compound, space group, method, result
VTa2N5, Cmcm, r²SCAN, bulk modulus 219 GPa
Ti2Ge, I4/mmm, GGA-PBEsol, bulk modulus 136 GPa
SmSbOSe2, Pnma, HSE06+D3, density 6.72 g/cm³; energy above competing phases 11 meV/atom
ordered BeTe0.8Se0.2, Imm2, r2SCAN+rVV10, volume 21.3 Å³/atom